| compound | space group | experimental value | theory | result |
|---|---|---|---|---|
| K$_2$Cu$_3$S$_2$Br | R$\bar{3}$m | - | r²SCAN+rVV10 | density 3.33 g/cm³; energy above competing phases 30 meV/atom; cohesive energy 3.64 eV/atom |
| Sc$_2$N | R$\bar{3}$m | - | r2SCAN meta-GGA | density 3.60 g/cm³; cohesive energy 5.70 eV/atom; states at Fermi level 0.744 per eV per atom |
| TaNiB$_2$ | Pnma | TaNiB2 (phase not stated): density 10.1 g/cm³ | r2SCAN meta-GGA | density 11.46 g/cm³; energy above competing phases -49 meV/atom; cohesive energy 6.92 eV/atom; states at Fermi level 0.21 per eV per atom |
| Sc$_2$CuGa$_8$ | P4/mmm | - | r2SCAN meta-GGA | density 6.42 g/cm³; energy above competing phases 18 meV/atom; cohesive energy 3.53 eV/atom; states at Fermi level 0.34 per eV per atom |
| Ni7Zn | Fm-3m | - | r2SCAN meta-GGA | density 9.22 g/cm³; energy above competing phases 13 meV/atom; cohesive energy 4.28 eV/atom; states at Fermi level 0.96 per eV per atom |
| InSb2Se4I | C2/m | - | r2SCAN meta-GGA | density 4.56 g/cm³; energy above competing phases 23 meV/atom; cohesive energy 2.78 eV/atom |
| ScSbTe | P4/nmm | - | r²SCAN+rVV10 | density 6.45 g/cm³; energy above competing phases 53 meV/atom; cohesive energy 4.17 eV/atom; states at Fermi level 0.17 per eV per atom |
| HgIn$_2$Te$_4$ | P$\bar{4}$2m | HgIn2Te4 (phase not stated): density 6.3 g/cm³ (defect chalcopyrite structure uncertain) | r²SCAN+rVV10 | density 6.34 g/cm³; energy above competing phases -12 meV/atom; cohesive energy 2.67 eV/atom |
| AlSi$_7$P$_2$ | P$\bar{3}$m1 | - | rev-vdW-DF2 | density 2.32 g/cm³; energy above competing phases 63 meV/atom; states at Fermi level 0.04 per eV per atom |
| MgScGaTiO$_6$ | R3 | - | r2SCAN meta-GGA | density 4.50 g/cm³; energy above competing phases 46 meV/atom; cohesive energy 6.10 eV/atom |
| La$_5$Bi$_2$O$_{12}$ | C2/m | - | r2SCAN meta-GGA | density 6.84 g/cm³; energy above competing phases 83 meV/atom; cohesive energy 5.86 eV/atom; states at Fermi level 0.12 per eV per atom |
| KBaSb | P6$_3$/mmc | - | r²SCAN+rVV10 | density 4.32 g/cm³; cohesive energy 3.01 eV/atom |